Calculated properties

* cubic Be₄WO₇ (F-43m, #216), temperature: 300, mass of: W, mass: 127.6: Boltzmann equation in the hybrid HSE06, with W's mass set to 127.6 mean lattice thermal conductivity at 300 K by the Boltzmann equation in HSE06, with one element's mass changed 44.78 W/(m K), lattice thermal conductivity in its best direction at 300 K by the Boltzmann equation in HSE06, with one element's mass changed 44.78 W/(m K), lattice thermal conductivity in its worst direction at 300 K by the Boltzmann equation in HSE06, with one element's mass changed 44.78 W/(m K), ratio of the best direction's lattice thermal conductivity to the worst's at 300 K by the Boltzmann equation in HSE06, with one element's mass changed 1.00, mean lattice thermal conductivity with one isotope of each element at 300 K by the Boltzmann equation in HSE06, with one element's mass changed 45.66 W/(m K), mean width of the phonons, as a share of their frequency, at 300 K by the Boltzmann equation in HSE06, with one element's mass changed 0.60 %
* (111)-oriented cubic Ba₂CrOsO₆ surface (Fm-3m, #225): r2SCAN meta-GGA surface energy 1.4 J/m²
* cubic LiSb₄Se₄S₄ (F-43m, #216): r2SCAN+rVV10 plasma frequency along a 2.74 eV, plasma frequency along b 2.74 eV, plasma frequency along c 2.74 eV, highest plasma frequency of any direction 2.74 eV
* MgPdF6 (R-3): r2SCAN meta-GGA electronic permittivity by r2SCAN 2.80